Calculations on a slab model of the orthorhombic Pca21 Hf<sub>0.5</sub>Zr<sub>0.5</sub>O<sub>2</sub> (011) surface (free-standing, 8 cation layers) (polar axis ∥ c, alternating Hf/Zr planes, 1 × (O → 2 Cl) per face per 37 Å², +/− faces from as-cut P) with LDA on r²SCAN+rVV10 geometries (remark: not checked against measurements) yield a parent bulk phase energy with the monoclinic (P21/c) bulk set to zero of 43.3 meV per cation.

Calculations on a free-standing (101) slab of nonpolar orthorhombic (Pbcn) ZrO<sub>2</sub> with 8 cation layers (Miller indices referred to a 5.0 × 5.6 × 5.2 Å cell, 3 H<sub>2</sub>O adsorbed per 41 Å² surface cell on each side) with r²SCAN+rVV10 (remark: not checked against measurements) yield a parent bulk phase energy with the monoclinic (P21/c) bulk set to zero of 142.5 meV per cation.

Calculations on a slab model of the tetragonal HfO<sub>2</sub> (101) surface (P42/nmc, free-standing, 3 cation layers) (indices referred to a 3.6 × 3.6 × 5.2 Å cell, in-plane lattice parameters optimized, as-cut areas used, clean surfaces) with r²SCAN+rVV10 (remark: not checked against measurements) yield a parent bulk phase energy with the monoclinic (P21/c) bulk set to zero of 127.8 meV per cation.